Simulation summary

r2SCAN with HSE06's shift gives melt-quenched amorphous Ge29As37Se28S6 (at.%) (remark: a learned potential made the glass; this method failed a lab check: Tauc gap, between like materials) a calculated optical gap E_opt from Tauc extrapolation of 0.935 eV.